Computed values

orthorhombic Co1 Ni1(010) slab (Pnma, #62), film 7.9 angstroms in thickness; hybrid DFT (HSE06); calculated bandgap energy: 0.00 eV
orthorhombic Mo1 Rh2 (Cmcm, #63), neutral Mo(Rh) (next to 4 Mo and 8 Rh), 36-atom supercell; hybrid DFT (HSE06); DOS within ~0.4 eV of EF: 0.578 states/eV per atom
rhombohedral C4 Ta3 Ti1(11-20) slab (R-3m, #166), film 4.7 angstroms in thickness; DFT (r2SCAN); work function φ: 4.04 eV
Sn3Ge4 (R-3m), As substituting for Ge (site 2 of 4), 1 in 24; DFT (PBEsol) (remark: doubtful: it relaxed to a cell whose proportions differ from the given one's by over 8%); ΔE_sub: 0.22 eV
Sc5Ge3 (P63/mcm), Nb substituting for Sc (8-fold site), 5% Nb; DFT (r2SCAN); DOS within ~0.4 eV of EF: 0.615 states/eV per atom
monoclinic Bi2 Cl1 S4 Sc1(010) slab (C2/m, #12), film 7.8 angstroms in thickness; DFT (PBEsol); calculated bandgap energy: 1.79 eV
orthorhombic dicalcium plumbide(100) slab (Pnma, #62), film 18.4 angstroms in thickness; vdW-DF2 (remark: doubtful: it includes the strain energy of another functional's geometry); E_surf: 0.49 J/m²
tetragonal Co1 Ni2 V3(110) slab (P4/mmm, #123), film 7.1 angstroms in thickness; OFR2; DOS within ~0.2 eV of EF: 1.378 states/eV per atom
MgPbSe2 (C2/m), Br substituting for Se (next to 3 Mg and 3 Pb), 1 in 16; hybrid DFT (HSE06); calculated widest DOS gap near the Fermi level EF: 1.147 eV; calculated occupied-unoccupied gap: 0.000 eV
tetragonal zircon bismuth vanadate (I4₁/amd, #141), Hf(V), Hf doping level: 25%; DFT (r2SCAN); cell parameter a: 7.303 Å; cell parameter along the c axis: 6.539 Å; average distance from the impurity site to the 4 nearest atoms: 1.939 Å; atomic volume change ΔΩ/Ω0: 1.517 %
Mo6PtNi (P4/mmm), neutral Ni vacancy, 32-atom cell; DFT (PBEsol); DOS within ~0.4 eV of EF: 0.897 states/eV per atom
rhombohedral As3 Cd4 K1 (R-3m, #166), neutral As(Cd) (4-fold site), 32-atom supercell; DFT (r2SCAN); mean outward relaxation of the nearest neighbours around the defect: -0.071 Å; maximum atomic displacement in the host lattice: 0.204 Å
rhombohedral Al8 C3 N4 (R-3m, #166), As(Al) (next to 1 N), 1 in every 24 substituted; TM (remark: doubtful: it includes the strain energy of another functional's geometry); ΔE_sub: 3.92 eV
cubic lead polonide (Fm-3m, #225), neutral Oᵢ, 32-atom simulation cell, Po-rich chemical potentials; r²SCAN+rVV10; E_f: -0.06 eV
tetragonal P1 Sn1 Sr4 (P4/mmm, #123); SevenNet-0 (machine-learned potential); elastic stiffness constant C44: 4.47 GPa; Poisson's ratio (Voigt–Reuss–Hill average): 0.363; polycrystalline longitudinal elastic wave velocity vl: 3.382 km s⁻¹; isotropic aggregate VS: 1.569 km s⁻¹; Debye characteristic temperature from elastic data: 156.3 K
orthorhombic Al2 Ca1 S2 Se2 (Cccm, #66), neutral S(Se), 56-atom supercell; CAM-B3LYP; calculated widest DOS gap near the Fermi level EF: 7.107 eV; calculated occupied-unoccupied gap: 7.107 eV
Zr2WTiTe8 (C2/m), sheet, 2 layers; DFT-LDA; calculated bandgap energy: 0.00 eV
trigonal Ba2 Na1 O9 Ta3 (P-3m1, #164), neutral Va(O) (5-fold site), 30-atom supercell; DFT (r2SCAN); mean outward relaxation of the nearest neighbours around the defect: 0.017 Å; maximum atomic displacement in the host lattice: 0.039 Å
tetragonal Mg2 Pd9 Ta1 (P4/mmm, #123); DFT (r2SCAN); DOS within ~0.4 eV of EF: 0.658 states/eV per atom
rhombohedral Cl1 F6 K1(11-20) slab (R-3, #148), film 11.2 angstroms in thickness; DFT (PBEsol); electron affinity (EA): 5.14 eV
tetragonal Ga12 Ti1 Y3 (P4/mmm, #123), neutral Va(Ga) (site 2 of 5), 32-atom cell, chemical potentials of the pure elements; hybrid DFT (HSE06) (remark: doubtful: it includes the strain energy of another functional's geometry); E_f: 0.39 eV
CaVGe3 (P63/mmc), (11-20) surface, 12.3 Å film; DFT (r2SCAN); calculated bandgap energy: 0.00 eV
tetragonal In2 Pd3 Zn1 (P4/mmm, #123), Ni(Pd) (next to 4 In, 6 Pd and 4 Zn), 1 in every 12 substituted; DFT (r2SCAN); ΔE_sub: 0.97 eV
tetragonal C1 Co1 Cu1 La2 (P4/mmm, #123), neutral Coᵢ, 30-atom supercell; DFT (PBEsol); DOS within ~0.4 eV of EF: 0.601 states/eV per atom
Ga1 Ti1 Zn1, film with its surfaces parallel to the (11-20) planes, ~8 Å thick, outermost Ga replaced by Al; hybrid DFT (HSE06); work function φ: 4.62 eV
monoclinic Pt2 Te3 (C2/m, #12), Al(Pt) (next to 3 Pt and 3 Te), 1 in every 12 substituted; MACE-MPA-0 (machine-learned potential); ΔE_sub: 0.24 eV
ThPo2Br2 (C2/m), (110) surface, 11.8 Å film; DFT (PBEsol); work function φ: 5.13 eV
Ca3Ag2Al7 (R-3m), Cd substituting for Ag, 1 in 8; DFT (r2SCAN); ΔE_sub: 0.39 eV
BaCdS2 (Pnma), Tl substituting for Cd, 1 in 8; DFT (PBEsol); calculated widest DOS gap near the Fermi level EF: 0.703 eV; calculated occupied-unoccupied gap: 0.000 eV
Zr3Ti3SiAs2 (P31m), Bi substituting for As, 1 in 6; DFT (PBEsol); DOS within ~0.4 eV of EF: 0.591 states/eV per atom
cubic Ce2 O1 S3 (Pn-3m, #224); DFT (PBEsol) (remark: doubtful: the cell and its end members may not have kept one structure); mixing energy relative to CeO₂ and CeS₂ in the Fm-3m structure: 304.6 meV/atom
Rb2SnZn2Te4 (C2/m), (010) surface, 6.7 Å film; hybrid DFT (HSE06); E_surf: 0.27 J/m²